Within GGA-PBEsol, HfSiO4 (P-6m2) (-1.5% (0001) biaxial strain) is found to have an ε⊥ (normal to the (0001) plane) of 1.816 %.
LaLuAl2O6 (I-42m) was studied in GGA-PBEsol, where its conduction-band effective mass equals 0.73 m0.
Within GGA-PBEsol, BaAl2ZrO6 (Imm2) is found to have a lattice parameter a of 5.454 Å, a b lattice parameter of 7.514 Å, a c lattice constant of 5.325 Å, a D_calc of 5.760 g/cm3 and an average nearest-neighbor distance of 1.992 Å.
Hf3NbFe8 (P3m1) was studied in GGA-PBE, where its ΔEf equals -0.28 eV per atom.